Simulation summary

According to PBE0, Mg replacing Ga paired with In replacing Ga in beta-Ga2O3 (C2/m, #12) has a complex binding energy (positive = bound) for (In_Ga-Mg_Ga)[+1] formed from In_Ga[0] + Mg_Ga[+1] of 0.12 eV, a complex binding energy (positive = bound) for (In_Ga-Mg_Ga)[0] formed from In_Ga[0] + Mg_Ga[0] of 0.01 eV and a complex binding energy (positive = bound) for (In_Ga-Mg_Ga)[-1] formed from In_Ga[0] + Mg_Ga[-1] of 0.00 eV.

At the r²SCAN level, Mg replacing In paired with Mg replacing In in bixbyite In2O3 (Ia-3, #206) shows a complex binding energy (positive = bound) for (Mg_In-Mg_In)[0] formed from Mg_In[0] + Mg_In[0] of 0.82 eV and a complex binding energy (positive = bound) for (Mg_In-Mg_In)[-2] formed from Mg_In[-1] + Mg_In[-1] of -0.45 eV.

At the PBE0 level, a native O interstitial paired with a native O interstitial in monoclinic HfZrO4 (Pc, #7) (long-range-ordered alloy) (remark: O_i–O_i(-4) may not be converged) shows a complex binding energy (positive = bound) for (O_i-O_i)[-4] formed from O_i[-2] + O_i[-2] of 0.63 eV.

According to r²SCAN, a Li interstitial paired with Lu replacing Hf in monoclinic HfO2 (remark: some electrons of Lu_Hf–Li_i(-1) may be the host's own) has a complex binding energy (positive = bound) for (Lu_Hf-Li_i)[-1] formed from Lu_Hf[-1] + Li_i[0] of 0.15 eV.